Q: What does PET-OMat-S (machine-learned potential) give for CoIrNiRuSi8 (P2/m, #10) (remark: doubtful: the cell and its end members may not have kept one structure)?
A: The energy of mixing from RuCo2NiSi8 and RuIr2NiSi8 in the Cmmm structure is 8.265 meV/atom.